Within PET-MAD-S 1.6+D3(BJ) (machine-learned potential), Zn$_3$HgSe$_2$Te$_2$ (Pmm2) (ε = +1.5% along [100], all other strain components zero) is found to have an E$_{strain}$ of 1.616 meV per atom and a uniaxial stress (tension positive) of 1.273 GPa.

MnZnO2 (P3m1) (+3% biaxial strain in the (0001) plane) was studied in rigid-ion Morse (force field), where its E$_{strain}$ equals 5.955 meV per atom and its avg. in-plane stress (+ = tension) equals 1.294 GPa.

Within PET-OMAD-S (machine-learned potential), Zr$_2$HfBa$_3$O$_9$ (Cmmm) (biaxial ε$_∥$ = -1.5%, (001) plane) is found to have an E$_{strain}$ of 7.467 meV per atom and an avg. in-plane stress (+ = tension) of -5.679 GPa.

RbAu3PI (P3m1) (+4.5% shear strain between [11-20] and [0001]) was studied in DFT (LDA) (remark: doubtful: it relaxed to a cell whose proportions differ from the given one's by over 8%), where its E$_{strain}$ equals 2.703 meV per atom and its shear stress σ$_s$ equals 0.712 GPa.

Within DFT-PBEsol, ZnCu$_2$GeTe$_4$ (I-42m) (uniaxial strain ∥ [001]: +3%) is found to have an E$_{strain}$ of 3.134 meV per atom and a uniaxial stress (tension positive) of 1.308 GPa.

Within PET-OMAD-S (machine-learned potential), 4H-SiC (P6$_3$mc) (biaxial ε$_∥$ = +1%, (0001) plane) is found to have an E$_{strain}$ of 3.637 meV per atom and an avg. in-plane stress (+ = tension) of 5.524 GPa.

Within rSCAN, a two-dimensional structure of MoSeTe (uniaxial strain of +1.5% in the sheet plane, transverse to the shortest primitive vector) is found to have an E$_{strain}$ of 2.047 meV per atom and a uniaxial stress (tension positive) of 1.376 N/m.

Within CHGNet 0.3.0+D3(BJ) (machine-learned potential), Li2BeSiO4 (Pc) (+1.5% uniaxial strain along [010]) is found to have an E$_{strain}$ of 0.725 meV per atom and a uniaxial stress (tension positive) of 1.810 GPa.

Within rev-vdW-DF2, Tl$_2$SiF$_6$ (Fm-3m) (biaxial ε$_∥$ = -1%, (111) plane) is found to have an E$_{strain}$ of 0.434 meV per atom and an avg. in-plane stress (+ = tension) of -0.381 GPa.

Within PET-OMAD-S (machine-learned potential), ordered Ge$_{1.5}$Si$_{1.5}$N$_4$ (P-6) (biaxial ε$_∥$ = -1.2%, (0001) plane) is found to have an E$_{strain}$ of 4.674 meV per atom and an avg. in-plane stress (+ = tension) of -5.476 GPa.

Within DFT-PBEsol, FeOsSb$_3$As (Pm) (uniaxial strain ∥ [010]: -3%) is found to have an E$_{strain}$ of 11.74 meV per atom and a uniaxial stress (tension positive) of -6.928 GPa.

Within SevenNet-l3i5 (machine-learned potential), CuGaSiO4 (Cc) (-0.5% biaxial strain in the (001) plane) (remark: doubtful: it relaxed to a cell whose proportions differ from the given one's by over 8%) is found to have an E$_{strain}$ of 0.252 meV per atom and an avg. in-plane stress (+ = tension) of -0.677 GPa.

Within PET-OMAD-S (machine-learned potential), ordered Si$_{0.5}$Ge$_{2.5}$N$_4$ (Pm) (biaxial ε$_∥$ = +1%, (001) plane) is found to have an E$_{strain}$ of 2.638 meV per atom and an avg. in-plane stress (+ = tension) of 3.457 GPa.

A sheet of HfZrNbSe6 (-0.75% biaxial strain in its plane) was studied in PET-OMAD-S (machine-learned potential), where its E$_{strain}$ equals 0.976 meV per atom and its mean in-plane 2D stress (positive = tensile) equals -0.568 N/m.

Within PET-OMAD-S (machine-learned potential), ScGaCu$_2$O$_4$ (P-3m1) (+3.6% [11-20]/[0001] shear strain) is found to have an E$_{strain}$ of 0.853 meV per atom and a shear stress σ$_s$ of 0.697 GPa.

AlBNAs (R3m) (-2.25% biaxial strain in the (10-10) plane) was studied in DFT-PBEsol, where its E$_{strain}$ equals 15.12 meV per atom and its avg. in-plane stress (+ = tension) equals -8.890 GPa.

NiGe2 (Cmce) (+1% biaxial strain in the (001) plane) was studied in DFT-r2SCAN (remark: doubtful), where its E$_{strain}$ equals 1.941 meV per atom.

Within DFT-PBE, PbSi$_5$N$_8$ (R-3m) (biaxial ε$_∥$ = -1.5%, (0001) plane) (remark: doubtful) is found to have an E$_{strain}$ of 9.042 meV per atom.

ordered Sn$_{0.5}$Si$_{0.5}$O$_2$ (Pc) (biaxial ε$_∥$ = -2%, (001) plane) was studied in DFT (LDA), where its E$_{strain}$ equals 3.051 meV per atom and its avg. in-plane stress (+ = tension) equals -1.262 GPa.

Pd3Ni4Ge4Si (I4mm) (+2% biaxial strain in the (001) plane) was studied in PET-OMat-S (machine-learned potential), where its E$_{strain}$ equals 6.098 meV per atom and its avg. in-plane stress (+ = tension) equals 3.356 GPa.

InAg$_2$Au (P3m1) ((11-20)-plane biaxial strain: +2.4%, cell clamped out of plane) was studied in PET-OMat-S (machine-learned potential), where its E$_{strain}$ equals 10.90 meV per atom and its avg. in-plane stress (+ = tension) equals 3.476 GPa.

YAgCs$_2$Cl$_6$ (Fm-3m) (biaxial ε$_∥$ = +2%, (001) plane) was studied in SevenNet-l3i5 (machine-learned potential), where its E$_{strain}$ equals 1.941 meV per atom and its avg. in-plane stress (+ = tension) equals 0.448 GPa.

Within LAK, WNb$_6$C$_2$N$_5$ (P3m1) ((0001)-plane biaxial strain: +1.5%, cell clamped out of plane) (remark: doubtful: it includes the strain energy of another functional's geometry) is found to have an E$_{strain}$ of -28.73 meV per atom.

Within SevenNet-0 (machine-learned potential), Sn$_2$CuAg$_5$ (Pm) (ε = +3% along [100], all other strain components zero) is found to have an E$_{strain}$ of 4.241 meV per atom and a uniaxial stress (tension positive) of 2.293 GPa.

Within MACE-MPA-0 (machine-learned potential), NbHfP$_2$ (P-6m2) (uniaxial strain ∥ [1-100]: +1.5%) is found to have an E$_{strain}$ of 1.133 meV per atom and a uniaxial stress (tension positive) of 1.448 GPa.

SnSi3O8 (Immm) (+3% biaxial strain in the (010) plane) was studied in MACE-MPA-0 (machine-learned potential), where its E$_{strain}$ equals 29.20 meV per atom and its avg. in-plane stress (+ = tension) equals 15.87 GPa.

ZnHgSSe (R3m) (-0.5% biaxial strain in the (0001) plane) was studied in Stillinger-Weber (force field), where its E$_{strain}$ equals 0.452 meV per atom and its avg. in-plane stress (+ = tension) equals -0.602 GPa.

Within MACE-MPA-0 (machine-learned potential), TaGa (Cmmm) (uniaxial strain ∥ [010]: +3%) is found to have an E$_{strain}$ of 2.660 meV per atom and a uniaxial stress (tension positive) of 1.951 GPa.

GaAlN2 (P4/mmm) (+1.6% biaxial strain in the (001) plane) was studied in DFT (LDA), where its E$_{strain}$ equals 6.013 meV per atom and its avg. in-plane stress (+ = tension) equals 6.655 GPa.

Within DFT-PBEsol, Sr2HfTiO6 (Pmm2) (-1.2% biaxial strain in the (001) plane) is found to have an E$_{strain}$ of 4.170 meV per atom and an avg. in-plane stress (+ = tension) of -4.081 GPa.

Within EAM (force field), Fe2PtNi (Pmmm) (-0.8% biaxial strain in the (010) plane) is found to have an E$_{strain}$ of 0.470 meV per atom and an avg. in-plane stress (+ = tension) of -0.811 GPa.

ordered K0.5Li0.5HO (Pm) ((100) in-plane biaxial strain of -3%, no out-of-plane cell relaxation) was studied in SevenNet-l3i5 (machine-learned potential), where its E$_{strain}$ equals 4.640 meV per atom and its avg. in-plane stress (+ = tension) equals -2.032 GPa.